Compound; Symmetry; System; Method; Remark; Result
rhombohedral Y8Si3Te3Se; R-3m; neutral selenium antisite on the silicon site, vs. pure elements, 30 atoms/cell; LDA; doubtful: it includes the strain energy of another functional's geometry; energy of formation -2.2 eV
rhombohedral Ba2Pd6GeAs; R-3m; -; PBEsol; -; "elastic stiffness constant C33 129.7 GPa; elastic stiffness constant C44 20.87 GPa; ν (Hill average) 0.377; longitudinal wave velocity of the polycrystalline aggregate 3.987 km/s; polycrystalline shear wave velocity 1.771 km/s; Debye temperature from elastic wave velocities 215.1 K"
tetragonal BaMgPtGe2; I-4m2; -; HSE03; -; computed bandgap 0.0 eV
tetragonal RhAl8; I4/mmm; (100) surface plane, 8.4 Å thick layer; HSE06; -; vacuum work function 4.0 eV